First-principles data

| Crystal | Case | Method | Result |
|---|---|---|---|
| gaseous TiBr⁻ | triplet, anion of: titanium monobromide | ωB97X-D3(BJ) | Ti–Br interatomic distance 2.535 Å |
| gas-phase reaction between TiBr4 and SiF2 yielding the insertion product Ti(SiBrF2)Br3 | - | ωB97X-D3(BJ) | length of the first reactant's titanium–bromine bond undergoing reaction 2.30 Å; Mayer bond order (MBO) of the reactive Ti–Br bond in the first reactant 1.24; atomic charge of Ti in the first reactant from Hirshfeld population analysis 0.30 e |